First-principles data

Ga₅P₂AsSb₂ (space group C2, no. 5); HSE06; calculated largest energy gap near the Fermi level: 0.936 eV; calculated E_LUMO − E_HOMO: 0.936 eV
(001) Mg₂YAu surface (space group Cmcm, no. 63), film thickness 12.0 Å; r2SCAN; surface energy per unit area: 1.03 J m⁻²
KMnSbCl₆ (space group P312, no. 149), Hᵢ× defect, supercell of 27 atoms; HSE06; calculated largest energy gap near the Fermi level: 3.472 eV; calculated E_LUMO − E_HOMO: 3.472 eV; total magnetic moment per cell: 14 μB; maximum site-projected spin moment: 4.571 μB
BaSc₂ZrO₆ (space group Pmn2₁, no. 31), La_Ba defect, 1-in-4 replacement; HSE06; substitutional energy: 0.38 eV